Computed values

Compound & Symmetry & Functional & Remark & Formation energy per atom [eV per atom] \\
\hline
Sc$_{2}$CS & R3m & DFT-LDA & doubtful: it includes the strain energy of another functional's geometry & -1.38 \\
Y$_{2}$PtAg & Fm$\bar{3}$m & HSE06 hybrid DFT & - & -0.85 \\
TlAlPAs & R3m & r2SCAN meta-GGA & - & -0.24 \\
CaPdLiZn & R3m & WC & - & -0.42 \\
TiSSe & Pnma & r2SCAN-L & doubtful: it includes the strain energy of another functional's geometry & -1.25 \\
NbRhSi & F$\bar{4}$3m & DFT (PBEsol) & - & -0.67 \\
ordered LaRu$_{2}$Si$_{0.5}$Ge$_{1.5}$N & Amm2 & PET-OMat-S (machine-learned potential) & - & -0.57 \\
AlLaCu & P4/nmm & HSE06 hybrid DFT & - & -0.36 \\